DFT results

formula  space group  theory  near-Fermi-level density of states (DOS, window half-width ≈ 0.2 eV) [states/eV per atom]  spin polarisation of the electronic states near the Fermi level [%]  largest local magnetic moment (spin contribution) [Bohr magnetons]
AlFe₈  #139  DFT-r2SCAN  0.662  -47.36  2.759